Computed values

Crystal & System & Method & Remark & C_Q (e²qQ/h) of ¹⁷O [MHz] & Asymmetry parameter η of the electric field gradient tensor \\
\hline
amorphous InGaZnO4 of low density (4.75 g/cm³) & O atom (bonded to 3 In at 2.09 to 2.14 Å), defect-free, quenched sample 8 & r²SCAN & such values missed their lab check; a learned potential made the glass & 5.52 & 0.49 \\